clean (100) surface of TiN, tricarbonyl(trimethylenemethane)ruthenium adsorbed on a full inhibitor layer of 1,2,4-triazole (bound by triazole → C2H2N3* + ½ H2; 5.6 per nm²), less one molecule per cell,, A = 1.78 nm², P = 10 Pa
functional: transition-state theory on rev-vdW-DF2//r²SCAN+rVV10
remark: not checked against measurements; with estimated vibrations
log10 of the equilibrium fractional coverage by the intact molecule, ignoring reactions (250 °C): -7.6

amorphous SiO2 with 4.1 OH per nm², dimethylbis(methylcyclopentadienyl)hafnium adsorbed on a full inhibitor layer of (dimethylamino)trimethylsilane (bound by SiMe3(NMe2) + H* → SiC3H9* + C2H7N; 2.8 per nm²), less one molecule per cell,, 1.45 nm² cell, gas at 10 Pa
functional: transition-state theory on HSE06-D3(BJ)//r²SCAN+rVV10
remark: not checked against measurements; one patch of a glass that a learned potential made; the slab has a lower form; with estimated vibrations
log10 of the equilibrium fractional coverage by the intact molecule, ignoring reactions (250 °C): -6.1

a-Si3N4 slab terminated by NH2 (4.3 nm⁻²) and NH (4.3 nm⁻²), (cyclopentadienyl)trimethoxohafnium adsorbed on a full inhibitor layer of acetic acid (bound by AcOH + NH2* → C2H3O2* + NH3; 4.3 per nm²), less one molecule per cell,, A = 1.16 nm², P = 10 Pa
functional: transition-state theory on optB88-vdW//r²SCAN+rVV10
remark: not checked against measurements; one patch of a glass that a learned potential made; the slab has a lower form; with estimated vibrations
log10 of the equilibrium fractional coverage by the intact molecule, ignoring reactions (250 °C): -3.4

clean Cu(111), HfCl4 adsorbed on a full inhibitor layer of ethanethiol (bound by EtSH → C2H5S* + ½ H2; 6.1 per nm²), A = 1.48 nm², P = 10 Pa
functional: transition-state theory on optB88-vdW//r²SCAN+rVV10
remark: not checked against measurements; with estimated vibrations
log10 of the equilibrium fractional coverage by the intact molecule, ignoring reactions (250 °C): -9.5

a-Al2O3 with a surface OH coverage of 7.2 per nm², H2O adsorbed on a full inhibitor layer of ethanol (bound by EtOH + OH* → C2H5O* + H2O; 5.4 per nm²), A = 1.11 nm², P = 10 Pa
functional: transition-state theory on r²SCAN+rVV10
remark: this method missed its lab check on layers' densities and losses; one patch of a glass that a learned potential made; the reference surface relaxed to a lower form; the slab has a lower form
log10 of the equilibrium fractional coverage by the intact molecule, ignoring reactions (250 °C): -4.1

clean Ru(0001), MoCl5 adsorbed on a full inhibitor layer of butanal (bound by butanal → C4H7O* + ½ H2; 3.8 per nm²), less one molecule per cell,, A = 1.57 nm², P = 10 Pa
functional: transition-state theory on rev-vdW-DF2//r²SCAN+rVV10
remark: not checked against measurements; the inhibitors move aside, over an unknown barrier; with estimated vibrations
log10 of the equilibrium fractional coverage by the intact molecule, ignoring reactions (400 °C): 0.0

clean W(110), HfCl4 adsorbed on a full inhibitor layer of trichloro(propyl)silane (bound by Si(nPr)Cl3 → SiC3H7* + 3 Cl*; 1.3 per nm²), A = 1.48 nm², P = 10 Pa
functional: transition-state theory on optB88-vdW//r²SCAN+rVV10
remark: not checked against measurements; with estimated vibrations
log10 of the equilibrium fractional coverage by the intact molecule, ignoring reactions (250 °C): -5.3

amorphous HfO2 with 6.7 OH per nm², 1,2,4-triazole adsorbed, 1.19 nm² cell, gas at 10 Pa
functional: transition-state theory on optB88-vdW//r²SCAN+rVV10
remark: not checked against measurements; one patch of a glass that a learned potential made
log10 of the equilibrium fractional coverage by the intact molecule, ignoring reactions (250 °C): -0.2

bare Mo(110), triethylaluminium adsorbed on a full inhibitor layer of butanethiol (bound by BuSH → C4H9S* + ½ H2; 5.9 per nm²), 1.54 nm² cell, gas at 10 Pa
functional: transition-state theory on r²SCAN+rVV10
remark: not checked against measurements; with estimated vibrations
log10 of the equilibrium fractional coverage by the intact molecule, ignoring reactions (250 °C): -8.9